Computed values

Na2SSeSr (P-3m1), SL with (m, n) = (4, 4); PET-OMat-S (machine-learned potential); atomic volume 26.7 Å³ per atom
Al2Gd (P6/mmm); r²SCAN; atomic volume 21.4 Å³ per atom
HfZrTi2Se2Te6 (Pm), 1 + 1 superlattice; rev-vdW-DF2; atomic volume 27.0 Å³ per atom
AgAuIn4 (P-6m2), SL with (m, n) = (1, 1); r2SCAN+SOC; atomic volume 22.8 Å³ per atom
Cu5RhTa2 (Amm2); GGA-PBEsol; atomic volume 13.3 Å³ per atom
TaRuGe (Pnma); HISS; atomic volume 15.1 Å³ per atom
HfIn6Zr (P4/nmm), SL with (m, n) = (2, 2); PET-OMat-S (machine-learned potential); atomic volume 22.9 Å³ per atom
Ag4BaCaGe4 (P4/nmm), SL with (m, n) = (2, 2); GGA-PBEsol; atomic volume 21.0 Å³ per atom
CdPd2Pt2Sc2Zn (P-4m2), SL with (m, n) = (2, 2); GGA-PBEsol; atomic volume 16.0 Å³ per atom
NiPtZn6 (P4/mmm), SL with (m, n) = (1, 1); GGA-PBEsol; atomic volume 13.2 Å³ per atom
CoGe (Pnma); PET-OMat-S (machine-learned potential); atomic volume 13.3 Å³ per atom
Ta5Ru (Cmmm); HISS; atomic volume 17.0 Å³ per atom
Sc2Zr3Ti3P4 (Pmn21), 2 + 2 superlattice; r²SCAN; atomic volume 17.1 Å³ per atom
BaLu2O2 (I4/mmm); SevenNet-0 (machine-learned potential); atomic volume 24.0 Å³ per atom
BiInSn (P3m1); PET-OMAD-S (machine-learned potential); atomic volume 27.6 Å³ per atom
AuBi2CuSr4 (P4/nmm), SL with (m, n) = (2, 2); r²SCAN; atomic volume 31.4 Å³ per atom